[PBEsol] Br4LiNa3 in No. 221 (remark: doubtful: the cell and its end members may not have kept one structure): energy of mixing from NaBr and LiBr in the Fm-3m structure = 21.99 meV/atom